DFT results

hcp V (space group No. 194) was studied in PET-OMat-S (machine-learned potential), where its energy relative to the bcc structure equals 241.6 meV/atom. Within PBEsol, Ta₅W₃ (space group No. 155) (+2% uniaxial deformation along [0001]) is found to have a volume of 17.3 Å³/atom. Cu₃AsSSe₃ (space group No. 8) was studied in PET-OMat-S (machine-learned potential), where its bulk modulus equals 66 GPa. Within HSE06+D3(BJ), C₂₄H₁₂B₂N₄S₄ (space group No. 2) (at p = 2 GPa) is found to have a computed band gap of 1.19 eV. γ-TiAl (space group P4/mmm) (+2.25% uniaxial strain along [110], other dimensions held) was studied in r²SCAN, where its mean distance to the nearest neighbour equals 2.841 Å, its shortest distance from Ti to its first shell of neighbours equals 2.841 Å and its longest distance from Ti to its first shell of neighbours equals 2.872 Å. Within SevenNet-l3i5 (machine-learned potential), ZrCo5 (space group F-43m) (-2.4% uniaxial strain along [111]) is found to have an energy relative to the unstrained cell of 4.268 meV/atom and a uniaxial stress, positive in tension of -4.578 GPa. Within r²SCAN, D0a Cu₃Ti is found to have a volume of 12.6 Å³/atom. Within LDA, Sr₂TiPbO₆ (space group No. 146) (constrained to the Sr₂ZrPbO₆ lattice) is found to have a hole mass (harmonic mean over directions) of 2.075 m_e.